Relaxed structures from a DFT study of these cases:
- C on O's site with added H near the interface of amorphous Al2O3 on amorphous InGa3Zn2O8
- C on O's site near the interface of amorphous Al2O3 on amorphous InGa3Zn2O8

They can include metastable forms and reference structures, such as a clean host or a free molecule. Learned potentials proposed many of the starting structures, and made any amorphous part.

A periodic cell (Al52CGa30HIn10O157Zn20, charge +4, net moment 1 μB), relaxed in HSE06:
271
Lattice="11 0 0 0 11 0 0 0 25.3497" pbc="T T T"
Ga 8.311 3.895 0.186
O 7.792 9.375 0.215
In 2.53 3.887 0.341
O 0.272 9.898 0.256
Zn 7.222 0.269 0.58
O 5.561 7.154 0.583
Zn 3.582 0.704 0.695
Ga 9.545 9.135 0.875
Ga 5.527 5.227 0.968
Ga 3.461 7.307 0.957
O 3.668 5.439 1.096
O 8.885 5.476 1.078
O 5.792 3.219 1.178
In 10.937 6.202 1.185
O 1.521 7.706 1.151
O 9.055 2.86 1.521
Zn 10.995 2.909 1.596
O 0.379 1.022 1.68
O 2.964 2.333 1.682
Zn 1.48 9.644 1.833
O 3.299 10.18 1.832
O 8.979 10.514 2.16
O 6.26 0.435 2.293
O 9.844 7.812 2.258
O 0.66 4.536 2.367
Zn 8.244 6.497 2.645
Ga 6.059 2.207 2.651
O 5.96 5.554 2.811
O 3.934 7.777 2.756
Ga 10.31 0.415 3.028
Zn 8.756 3.833 3.096
O 7.195 8.037 3.091
Ga 5.589 7.316 3.429
Ga 2.828 2.09 3.465
O 0.395 9.87 3.525
Ga 3.902 9.985 3.522
In 7.31 10.035 3.463
O 4.638 2.696 3.881
O 7.352 2.679 3.861
O 0.88 6.777 3.947
Ga 10.656 8.142 3.882
Zn 4.734 4.733 4.008
Ga 1.178 4.872 4.092
O 8.747 5.355 4.19
O 2.985 0.477 4.276
O 10.054 1.792 4.254
Zn 2.737 7.178 4.257
O 5.455 9.701 4.469
O 1.725 2.998 4.597
O 3.029 5.262 4.773
O 2.973 8.947 4.978
Zn 1.572 10.342 4.989
O 8.511 10.758 5.032
Ga 8.302 1.626 5.054
O 5.145 7.122 5.278
Ga 5.346 2.583 5.604
O 10.027 8.216 5.572
Zn 10.878 2.803 5.77
O 5.855 4.346 5.782
O 0.451 4.739 5.846
O 6.548 1.268 5.886
In 7.899 4.976 6.027
Ga 4.565 8.78 5.968
O 8.778 2.903 6.407
Zn 10.791 6.538 6.457
In 2.372 4.081 6.56
In 9.149 9.681 6.732
Zn 4.853 5.889 6.781
O 1.089 10.625 6.778
O 3.962 2.433 6.87
O 4.454 10.454 6.98
Ga 6.236 10.922 7.046
Zn 2.468 0.919 7.181
O 1.39 7.375 7.219
O 9.198 5.862 7.307
O 7.142 9.364 7.303
O 1.198 2.48 7.445
Ga 1.033 9.069 7.733
O 4.414 8.035 7.813
O 6.491 5.928 7.858
O 3.345 5.261 8.007
O 9.326 0.347 8.113
In 8.348 2.18 8.333
O 10.296 8.922 8.389
O 6.322 1.197 8.515
Ga 4.643 2.023 8.598
Zn 2.677 7.098 8.633
In 6.378 7.895 8.748
Ga 4.034 9.815 8.731
O 3.408 0.75 9.039
Zn 9.305 5.09 9.002
O 2.281 9.338 9.086
Ga 0.709 2.622 9.223
O 9.99 3.202 9.334
Ga 6.159 4.859 9.321
O 7.658 3.873 9.512
O 4.845 3.524 9.563
O 5.574 9.654 9.763
Ga 9.9 0.024 9.875
Ga 9.741 7.995 9.871
O 1.778 3.925 9.995
Ga 3.468 4.765 9.981
O 7.973 7.561 9.963
O 5.016 6.114 10.12
Zn 6.765 0.027 10.162
O 0.493 1.014 10.259
O 10.247 6.264 10.262
O 8.363 1.016 10.473
Zn 2.202 10.93 10.466
O 2.157 6.794 10.588
O 10.075 9.515 10.951
In 0.754 5.276 11.247
In 8.792 2.979 11.319
H 3.916 2.686 11.455
Zn 8.08 6.638 11.745
O 3.036 9.705 11.663
O 3.621 4.86 11.911
Ga 2.254 8.113 11.948
O 2.506 1.302 12.009
Ga 4.692 6.382 11.987
O 10.763 3.323 12.05
C 3.672 1.909 12.173
O 8.266 4.793 12.176
O 4.741 1.088 12.444
Ga 0.661 1.679 12.419
O 6.276 7.101 12.389
Ga 10.066 9.398 12.906
O 10.406 0.451 13.028
O 3.625 7.454 13.035
O 8.593 8.189 12.954
O 0.668 8.256 13.002
O 7.852 2.272 13.14
Zn 4.269 10.079 13.101
O 0.554 5.519 13.276
Ga 6.08 1.995 13.457
Zn 3.931 3.994 13.594
Ga 6.864 8.303 13.642
O 5.902 3.812 13.67
Al 7.787 4.142 13.748
O 6.214 10.055 13.782
Al 0.047 3.958 13.947
O 1.131 2.545 13.961
Al 0.669 6.976 14.263
O 9.416 3.838 14.635
O 3.419 9.345 14.744
O 9.774 9.819 14.736
Ga 9.678 0.645 14.839
O 7.517 5.6 14.792
Al 3.772 7.529 14.936
O 4.192 5.691 15.026
O 5.51 1.406 15.146
O 5.833 7.584 15.112
O 2.089 6.79 15.227
O 3.245 3.379 15.408
O 10.36 7.099 15.404
Al 6.344 10.847 15.385
Al 5.875 5.709 15.58
Al 1.488 2.455 15.722
O 0.834 4.235 15.699
Al 2.312 10.218 15.715
O 7.99 0.381 15.834
Al 2.534 5.1 15.773
Al 8.775 6.384 15.799
O 2.326 0.918 15.934
O 10.562 1.808 16.018
Al 10.069 8.771 16.126
Al 4.74 2.703 16.165
O 8.338 8.097 16.192
O 0.809 9.442 16.182
Al 9.706 3.432 16.42
O 5.809 4.077 16.471
O 5.728 9.711 16.567
Al 6.661 8.129 16.727
O 8.071 2.775 17.031
O 8.975 5.064 16.969
O 3.981 7.664 17.008
O 6.688 6.29 17.188
Al 7.294 4.339 17.397
Al 7.966 1.102 17.492
O 2.581 5.21 17.53
O 2.94 10.144 17.451
Al 4.404 9.241 17.635
O 4.36 1.91 17.656
O 1.611 2.532 17.69
Al 2.732 1.045 17.895
Al 1.169 9.505 17.933
Al 2.867 6.838 18.119
O 10.392 3.415 18.171
O 10.273 9.023 18.155
Al 1.231 4.268 18.326
O 6.57 0.482 18.361
O 9.443 0.724 18.398
Al 10.988 1.739 18.435
O 1.477 7.865 18.384
O 1.005 0.173 18.529
O 6.819 8.437 18.49
O 0.169 5.671 18.572
Al 9.514 4.987 18.938
Al 7.284 6.726 18.944
Al 10.781 7.339 19.026
O 7.543 4.695 19.109
O 9.029 6.79 19.072
Al 5.204 1.457 19.208
Al 9.552 10.225 19.343
O 4.65 9.287 19.407
O 3.434 0.838 19.614
Al 6.466 9.907 19.575
O 3.578 6.688 19.716
O 1.961 4.202 20.026
O 6.039 6.345 20.139
O 0.551 1.873 20.168
O 6.053 2.754 20.17
O 8.092 10.14 20.239
Al 1.075 0.152 20.45
Al 6.206 4.57 20.533
O 2.143 9.703 20.514
O 5.661 0.305 20.609
Al 4.946 7.707 20.572
O 9.859 4.666 20.666
O 0.18 7.434 20.738
O 10.553 10.291 20.745
Al 3.84 10.408 20.7
Al 3.029 5.42 20.798
Al 1.378 2.988 21.195
O 6.304 8.757 21.21
O 4.441 4.494 21.349
Al 6.669 1.623 21.534
Al 1.755 8.131 21.5
Al 0.13 5.756 21.563
O 3.682 8.284 21.773
O 8.332 2.314 21.928
O 1.912 6.253 21.874
Al 7.683 9.601 21.888
O 7.244 4.813 22.026
Al 8.905 4.151 22.072
O 1.071 0.399 22.241
O 2.744 2.398 22.204
O 0.549 3.987 22.354
O 3.939 10.907 22.495
Al 4.207 3.287 22.612
Al 10.689 10.184 22.571
O 7.088 0.095 22.746
O 9.158 9.043 22.702
O 5.666 2.327 22.843
O 9.871 5.92 22.839
Al 2.526 0.809 23.034
O 0.887 8.829 23.007
O 5.081 6.458 23.178
Al 6.611 5.763 23.384
Al 4.249 7.937 23.406
Al 8.74 1.688 23.548
Al 9.325 7.437 23.51
Al 5.428 10.837 23.484
O 10.058 0.526 23.872
O 9.334 3.555 23.873
O 7.625 7.124 23.936
Al 0.094 3.983 24.017
O 5.485 9.132 23.995
O 4.097 3.426 24.373
O 2.959 8.027 24.598
O 2.175 0.532 24.696
Al 5.756 2.591 24.742
O 6.661 4.595 24.774
Al 1.117 8.391 24.75
O 7.556 1.954 24.852
O 5.244 0.8 24.972
O 0.634 2.614 25.008
O 0.941 5.16 24.993
O 10.319 7.717 24.954
Al 6.627 8.185 24.983
Al 0.462 0.755 25.196

A periodic cell (Al52CGa30HIn10O157Zn20, charge +3), relaxed in HSE06:
271
Lattice="11 0 0 0 11 0 0 0 25.3497" pbc="T T T"
Ga 8.314 3.97 0.231
O 7.864 9.384 0.216
O 5.494 7.128 0.347
O 0.288 9.91 0.299
In 2.522 3.89 0.382
Zn 7.506 0.325 0.673
Zn 3.6 0.711 0.734
Ga 5.521 5.245 0.923
Ga 9.581 9.123 0.939
Ga 3.43 7.314 0.956
O 3.666 5.451 1.117
O 8.895 5.555 1.058
O 5.842 3.261 1.181
O 1.528 7.728 1.168
In 10.963 6.21 1.252
O 9.028 2.928 1.569
O 2.994 2.349 1.694
Zn 10.966 2.902 1.696
O 0.365 1.02 1.761
O 3.292 10.148 1.787
Zn 1.456 9.698 1.915
O 8.993 10.58 2.126
O 6.287 0.416 2.207
O 9.877 7.828 2.331
O 0.706 4.53 2.378
Ga 6.083 2.167 2.613
O 6.003 5.613 2.722
Zn 8.271 6.492 2.703
O 3.98 7.818 2.689
O 7.194 8.094 2.924
Ga 10.3 0.401 3.151
Zn 8.733 3.789 3.228
Ga 5.623 7.357 3.374
Ga 2.847 2.078 3.478
Ga 3.881 9.973 3.49
In 7.295 10.066 3.461
O 0.398 9.876 3.622
O 4.68 2.618 3.844
O 7.356 2.561 3.868
Zn 4.793 4.648 3.851
O 0.951 6.781 3.893
Ga 10.713 8.123 3.969
Ga 1.276 4.881 4.099
O 2.903 0.429 4.189
O 8.709 5.359 4.248
Zn 2.81 7.185 4.196
O 10.067 1.879 4.277
O 5.443 9.784 4.43
O 1.79 3.023 4.6
O 3.136 5.281 4.642
O 8.658 10.736 4.909
O 2.976 8.944 4.964
Ga 8.343 1.602 5.13
O 5.195 7.263 5.174
Zn 1.633 10.379 5.157
Ga 5.46 2.542 5.562
O 5.931 4.327 5.581
O 10.048 8.089 5.648
O 0.554 4.767 5.847
O 6.636 1.205 5.947
Zn 10.763 2.944 5.863
Ga 4.565 8.861 5.981
In 7.856 5.051 6.142
O 8.769 2.935 6.437
Zn 4.811 5.866 6.386
In 2.466 3.897 6.532
Zn 10.807 6.428 6.604
In 9.165 9.646 6.678
O 4.084 2.474 6.793
O 0.789 10.323 6.83
O 4.489 10.477 7.027
O 7.13 9.264 7.22
Ga 6.283 10.876 7.154
O 9.205 5.821 7.435
O 1.025 2.541 7.476
O 6.352 6.039 7.616
O 1.296 7.146 7.639
O 3.639 5.132 7.733
O 4.234 8.083 7.759
Zn 1.586 0.662 7.937
O 8.984 0.347 7.975
Ga 0.974 8.861 7.993
In 8.119 2.245 8.386
Ga 4.508 1.919 8.495
O 6.207 1.152 8.557
O 10.157 9.026 8.551
Zn 2.941 6.75 8.677
In 6.231 7.851 8.702
Ga 3.899 9.81 8.734
Ga 5.567 4.886 8.916
O 3.208 0.795 9.094
O 7.214 4.005 9.069
Ga 0.425 2.739 9.239
Zn 8.874 5.124 9.165
O 2.155 9.496 9.235
O 9.699 3.234 9.506
O 0.352 0.879 9.627
O 4.63 3.37 9.627
Ga 9.755 10.896 9.649
O 5.479 9.58 9.715
O 4.923 6.333 9.942
Ga 9.534 7.947 9.911
O 1.716 3.871 9.997
O 7.812 7.388 9.962
Zn 6.594 0.039 10.247
O 10.08 6.259 10.368
O 8.309 0.936 10.47
O 2.139 6.981 10.656
Zn 2.16 0.383 10.824
Ga 3.323 3.582 10.85
O 9.845 9.493 10.995
In 0.791 5.456 11.129
O 5.141 0.95 11.244
In 9.026 2.585 11.603
Zn 7.91 6.333 11.67
Ga 4.526 6.476 11.74
O 10.912 3.531 11.924
Ga 2.193 8.326 11.906
O 2.96 9.97 11.877
O 3.543 4.917 12.08
C 4.993 1.679 12.219
O 8.2 4.462 12.16
O 3.932 2.414 12.329
Ga 0.917 1.791 12.422
O 6.172 6.859 12.437
O 10.188 1.175 12.848
Ga 9.898 9.135 12.8
O 3.661 7.608 12.975
O 8.525 7.901 12.988
O 0.656 8.351 13.048
O 0.587 5.662 13.226
Zn 4.326 9.649 13.16
Al 0.019 4.078 13.627
Ga 6.805 8.102 13.633
Ga 6.181 2.083 13.734
O 7.999 2.205 13.707
Zn 4.059 4.142 13.768
O 6.182 9.924 13.804
O 1.28 2.914 13.945
Al 7.901 4.17 13.869
O 6.027 3.907 13.981
H 2.694 1.079 14.347
Al 0.715 7.031 14.266
O 9.735 10.052 14.39
Ga 9.426 0.983 14.568
O 9.59 4.064 14.629
O 7.603 5.664 14.837
O 3.358 9.24 14.863
O 2.145 0.842 15.098
Al 3.786 7.483 15.062
O 4.202 5.664 15.162
O 5.798 7.524 15.159
O 5.46 1.357 15.3
O 2.096 6.742 15.266
O 10.345 7.257 15.33
Al 6.356 10.794 15.399
O 3.275 3.335 15.557
Al 5.939 5.619 15.593
Al 2.177 10.178 15.64
Al 1.412 2.493 15.703
O 10.573 1.888 15.84
Al 9.935 8.969 15.787
O 7.999 0.318 15.852
Al 2.566 5.087 15.927
Al 8.82 6.467 15.862
O 8.311 8.223 16.133
O 0.893 4.238 16.169
O 0.615 9.596 16.203
Al 4.751 2.686 16.358
Al 9.899 3.534 16.404
O 5.847 4.05 16.633
O 5.711 9.706 16.573
Al 6.628 8.136 16.761
O 8.213 2.796 16.947
O 9.074 5.113 16.997
O 3.969 7.745 17.071
O 6.789 6.298 17.192
O 2.877 10.406 17.291
Al 7.414 4.314 17.42
Al 8.021 1.127 17.471
O 1.623 2.26 17.593
Al 4.312 9.391 17.587
O 2.696 5.278 17.669
O 4.31 1.867 17.824
Al 0.99 9.52 17.965
O 10.485 3.415 18.226
Al 1.202 4.343 18.212
Al 2.737 1.019 18.261
Al 2.95 6.918 18.265
O 6.619 0.557 18.363
O 9.482 0.746 18.422
O 1.527 7.937 18.393
O 10.279 9.048 18.389
Al 0.017 1.729 18.532
O 6.839 8.437 18.506
O 0.184 5.736 18.599
O 1.012 0.125 18.69
Al 9.553 5.009 18.997
Al 7.307 6.758 18.961
O 7.642 4.622 19.128
O 9.036 6.791 19.137
Al 10.774 7.387 19.093
Al 5.268 1.409 19.313
O 4.618 9.529 19.298
Al 9.54 10.279 19.451
Al 6.422 9.866 19.596
O 3.418 0.844 19.874
O 3.65 6.722 19.868
O 1.951 4.183 19.996
O 6.114 6.262 20.145
O 0.584 1.87 20.238
O 6.103 2.737 20.22
O 8.056 10.137 20.267
Al 6.29 4.513 20.535
Al 1.064 0.137 20.582
O 2.09 9.674 20.601
O 5.742 0.3 20.677
O 9.907 4.674 20.712
Al 3.023 5.373 20.798
O 0.2 7.431 20.798
Al 3.823 10.266 20.817
O 10.488 10.393 20.884
Al 5.071 7.42 21.021
Al 1.393 3.016 21.232
O 6.307 8.729 21.216
O 4.457 4.48 21.37
Al 6.726 1.609 21.585
Al 0.155 5.766 21.619
Al 1.751 8.134 21.568
O 3.712 8.434 21.826
O 1.953 6.248 21.905
Al 7.676 9.615 21.92
O 8.377 2.334 21.971
O 7.279 4.816 22.047
Al 8.947 4.178 22.125
O 1.083 0.4 22.348
O 2.739 2.428 22.269
O 0.567 4.006 22.407
Al 4.228 3.279 22.637
O 3.96 10.934 22.568
Al 10.672 10.21 22.678
O 7.127 0.114 22.799
O 5.194 6.677 22.786
O 9.148 9.058 22.751
O 5.691 2.324 22.871
O 9.873 5.939 22.871
Al 2.548 0.834 23.101
O 0.866 8.825 23.063
Al 6.625 5.817 23.353
Al 4.282 8.062 23.47
Al 5.458 10.928 23.54
Al 8.771 1.728 23.599
Al 9.342 7.458 23.554
O 9.35 3.586 23.92
O 7.624 7.16 23.93
O 10.058 0.548 23.958
O 5.533 9.209 24.034
Al 0.112 3.997 24.078
O 4.131 3.515 24.386
O 2.957 8.013 24.59
O 6.65 4.652 24.738
O 2.173 0.57 24.756
Al 5.767 2.61 24.773
Al 1.111 8.405 24.802
O 7.575 1.977 24.885
O 5.2 0.884 24.99
O 0.96 5.192 25.019
O 10.328 7.725 25.001
Al 6.676 8.242 25.005
O 0.626 2.636 25.082
Al 0.473 0.776 25.279

A periodic cell (Al52CGa30HIn10O157Zn20, charge +3), relaxed in HSE06:
271
Lattice="11 0 0 0 11 0 0 0 25.3497" pbc="T T T"
Ga 8.327 3.893 0.216
O 7.799 9.368 0.21
O 0.27 9.9 0.25
In 2.536 3.888 0.367
Zn 7.26 0.271 0.585
O 5.588 7.165 0.643
Zn 3.597 0.689 0.684
Ga 9.547 9.123 0.869
Ga 5.529 5.228 0.984
Ga 3.46 7.319 0.971
O 3.672 5.45 1.104
O 8.91 5.474 1.08
O 1.518 7.712 1.15
O 5.793 3.203 1.201
In 10.948 6.201 1.179
O 9.04 2.844 1.559
Zn 10.981 2.902 1.605
O 0.365 1.013 1.696
O 2.979 2.315 1.683
Zn 1.459 9.661 1.833
O 3.29 10.154 1.805
O 8.963 10.512 2.146
O 9.838 7.799 2.248
O 6.249 0.405 2.274
O 0.7 4.521 2.337
Ga 6.027 2.167 2.664
Zn 8.252 6.438 2.671
O 5.945 5.529 2.836
O 3.929 7.782 2.775
Ga 10.274 0.417 3.043
O 7.215 7.99 3.141
Zn 8.742 3.71 3.193
Ga 5.586 7.295 3.444
In 7.292 10.004 3.449
Ga 2.815 2.056 3.463
O 0.367 9.864 3.523
Ga 3.878 9.922 3.499
O 4.623 2.64 3.914
O 7.29 2.591 3.931
O 0.883 6.761 3.919
Ga 10.653 8.124 3.869
Zn 4.745 4.683 4.042
Ga 1.179 4.852 4.073
O 2.962 0.431 4.245
O 8.706 5.278 4.218
O 9.987 1.813 4.257
Zn 2.737 7.154 4.295
O 5.435 9.671 4.443
O 1.704 2.97 4.58
O 3.021 5.232 4.766
O 2.962 8.927 4.997
Zn 1.56 10.318 4.985
O 8.52 10.72 4.997
Ga 8.256 1.565 5.14
O 5.116 7.104 5.285
O 9.988 8.165 5.544
Ga 5.34 2.502 5.64
Zn 10.811 2.812 5.781
O 5.812 4.287 5.812
O 0.431 4.718 5.816
O 6.545 1.206 6.043
Ga 4.579 8.79 5.976
In 7.84 4.94 6.064
Zn 10.74 6.492 6.441
O 8.74 2.864 6.468
In 2.36 4.041 6.53
In 9.039 9.598 6.7
Zn 4.798 5.883 6.793
O 1.015 10.604 6.756
O 3.909 2.39 6.873
O 4.405 10.444 7.012
Zn 2.412 0.879 7.172
O 1.345 7.333 7.182
O 7.036 9.272 7.245
O 9.166 5.819 7.313
Ga 6.191 10.891 7.278
O 1.141 2.468 7.411
Ga 0.943 9.022 7.675
O 6.44 5.914 7.85
O 4.349 7.997 7.806
O 3.293 5.214 8.006
O 9.119 0.273 8.105
O 10.205 8.838 8.32
In 8.223 2.155 8.408
Ga 4.531 2.014 8.641
Zn 2.625 7.047 8.601
O 6.203 1.203 8.655
Ga 3.951 9.756 8.741
In 6.312 7.886 8.784
O 3.265 0.76 9.049
Zn 9.227 5.077 9.028
O 2.18 9.305 9.035
Ga 0.641 2.651 9.162
Ga 6.104 4.856 9.319
O 9.933 3.192 9.372
O 7.607 3.893 9.538
O 4.795 3.521 9.569
O 5.538 9.686 9.673
Ga 9.665 7.945 9.833
O 7.921 7.413 9.945
Ga 9.665 10.98 9.862
O 1.728 3.893 10.021
Ga 3.438 4.716 10.029
O 0.376 0.961 10.124
O 4.966 6.117 10.114
O 10.244 6.243 10.235
Zn 2.039 10.859 10.358
O 8.258 1.095 10.486
Zn 6.305 0.267 10.589
O 2.182 6.8 10.579
O 9.967 9.474 10.884
In 0.764 5.323 11.23
In 8.757 2.943 11.383
O 3.02 9.788 11.539
Zn 8.017 6.581 11.777
O 3.642 4.804 11.944
Ga 2.252 8.194 11.918
Ga 4.634 6.41 11.965
O 5.332 0.91 12.098
Ga 0.397 1.456 12.054
O 10.728 3.227 12.145
O 8.247 4.729 12.216
O 6.232 7.073 12.422
H 2.922 2.019 12.669
O 10.107 0.408 12.796
O 8.567 8.13 12.945
O 0.64 8.264 12.934
Ga 9.972 9.4 12.881
O 3.571 7.479 13
C 2.037 1.531 13.097
Zn 4.198 10.397 13.064
O 0.604 5.482 13.245
Ga 6.206 1.84 13.388
O 8.069 2.157 13.457
O 6.031 3.67 13.592
O 2.378 0.352 13.681
Zn 4.164 4.131 13.656
Ga 6.839 8.313 13.653
Al 7.832 4.124 13.833
O 6.274 10.047 13.844
Al 0.118 3.887 13.9
O 1.387 2.469 13.975
Al 0.703 6.981 14.205
Ga 9.388 0.813 14.625
O 9.496 4.024 14.642
O 9.683 9.942 14.669
O 7.508 5.611 14.815
O 3.514 9.372 14.77
Al 3.784 7.601 14.932
O 4.246 5.734 14.981
O 5.463 1.386 15.093
O 2.115 6.793 15.187
O 5.857 7.614 15.152
O 10.393 7.176 15.328
Al 2.253 10.463 15.296
O 3.334 3.422 15.389
Al 6.302 10.842 15.416
O 0.914 4.214 15.603
Al 5.895 5.793 15.638
Al 2.584 5.116 15.733
Al 8.839 6.409 15.738
O 10.501 1.896 15.801
Al 1.525 2.492 15.807
O 7.926 0.412 15.87
Al 10.076 8.88 16.027
O 0.833 9.578 16.003
O 2.345 1.001 16.115
Al 4.79 2.706 16.15
O 8.367 8.107 16.159
Al 9.713 3.469 16.393
O 5.835 4.116 16.452
O 5.754 9.726 16.635
Al 6.713 8.173 16.754
O 8.081 2.833 17.006
O 9.002 5.126 16.97
O 3.989 7.662 16.994
O 6.69 6.327 17.233
Al 7.314 4.404 17.393
Al 7.986 1.157 17.487
O 2.586 5.237 17.497
O 2.949 10.197 17.474
Al 4.357 9.265 17.59
O 4.402 1.964 17.67
O 1.609 2.592 17.741
Al 1.234 9.597 17.736
Al 2.768 1.044 17.905
O 10.401 3.451 18.146
Al 2.846 6.876 18.086
O 10.288 9.09 18.051
Al 1.265 4.313 18.348
O 1.476 7.949 18.281
O 6.605 0.544 18.38
O 9.471 0.794 18.391
O 1.003 0.196 18.544
Al 0.015 1.788 18.499
O 6.906 8.472 18.513
O 0.208 5.719 18.554
Al 9.548 5.04 18.917
Al 7.326 6.765 18.965
Al 10.822 7.414 18.966
O 7.571 4.74 19.114
O 9.074 6.836 19.082
Al 5.235 1.511 19.209
Al 9.598 10.261 19.294
O 4.686 9.316 19.384
Al 6.502 9.954 19.541
O 3.454 0.901 19.632
O 3.56 6.726 19.689
O 1.977 4.238 20.046
O 6.048 6.384 20.144
O 0.571 1.889 20.206
O 6.076 2.799 20.187
O 8.133 10.19 20.216
Al 1.111 0.145 20.438
Al 6.23 4.61 20.54
Al 4.958 7.763 20.522
O 5.681 0.344 20.607
O 9.893 4.69 20.642
O 2.217 9.733 20.566
O 0.248 7.464 20.686
O 10.585 10.285 20.721
Al 3.89 10.472 20.678
Al 3.049 5.466 20.803
Al 1.405 3.011 21.213
O 6.324 8.799 21.201
O 4.456 4.537 21.365
Al 6.685 1.661 21.544
Al 0.151 5.793 21.531
Al 1.798 8.151 21.495
O 3.72 8.22 21.786
O 8.356 2.346 21.936
O 1.92 6.263 21.892
Al 7.711 9.639 21.856
O 7.273 4.842 22.032
Al 8.947 4.193 22.068
O 1.085 0.407 22.24
O 2.765 2.42 22.226
O 0.538 3.992 22.359
O 3.968 10.917 22.495
Al 4.224 3.325 22.632
Al 10.711 10.191 22.55
O 7.102 0.115 22.743
O 9.171 9.061 22.688
O 9.874 5.952 22.795
O 5.692 2.377 22.854
Al 2.544 0.811 23.03
O 0.902 8.834 23.002
O 5.089 6.414 23.307
Al 6.637 5.748 23.416
Al 4.265 7.907 23.421
Al 9.332 7.455 23.497
Al 5.45 10.819 23.485
Al 8.759 1.712 23.551
O 10.07 0.541 23.87
O 9.347 3.581 23.894
Al 0.113 3.978 24.026
O 7.645 7.119 23.951
O 5.494 9.117 24
O 4.107 3.432 24.397
O 2.969 8.031 24.607
O 2.179 0.536 24.693
Al 1.126 8.395 24.745
Al 5.769 2.592 24.755
O 6.681 4.585 24.809
O 7.576 1.956 24.862
O 10.329 7.718 24.941
O 5.258 0.799 24.961
O 0.634 2.613 25.028
O 0.958 5.162 24.988
Al 6.633 8.172 24.993
Al 0.466 0.755 25.197
